IrRuY₄ [C2/c], neutral ruthenium vacancy, supercell of 24 atoms; r2SCAN; D(E) averaged from about 0.4 eV below to about 0.4 eV above EF: 0.856 states/eV per atom
BiBa₂ [I4/mmm], neutral bismuth vacancy, supercell of 30 atoms; r2SCAN+SOC; D(E) averaged from about 0.4 eV below to about 0.4 eV above EF: 0.738 states/eV per atom
Al₅Ni₂TaTi₂ [P4/mbm]; MS-B86bl; D(E) averaged from about 0.4 eV below to about 0.4 eV above EF: 0.613 states/eV per atom
AgCu2I4 [P-42m], Cd substituting for Cu, 1 in 8; rev-vdW-DF2; D(E) averaged from about 0.4 eV below to about 0.4 eV above EF: 0.705 states/eV per atom